DFT results

NdNiSi2 [Cmcm] | r2SCAN | vF,rms 0.59 ×10⁶ m/s | ħω_ln 22 meV | α²F(ω)/ω-weighted RMS phonon energy 26 meV | λ⟨ω²⟩ 270 meV² | phonon energy at 50% of the integrated e-ph coupling strength λ 20 meV | high-energy cut-off of the phonon spectrum 48 meV